Computed values

| Formula | Case | Method | Remark | Mean absolute ¹⁷O quadrupolar coupling constant C_Q over all sites [MHz] | Magnitude of the ¹⁷O quadrupole coupling constant C_Q averaged over the 48 atoms with 3 metal nearest neighbors [MHz] | Magnitude of the ¹⁷O quadrupole coupling constant C_Q averaged over the 48 atoms with 4 metal nearest neighbors [MHz] |
|---|---|---|---|---|---|---|
| amorphous InGaZnO4 | 96 O atoms, defect-free, quenched sample 3 | r2SCAN with semicore states | such values missed their lab check; a learned potential made the glass | 3.80 | 5.04 | 2.56 |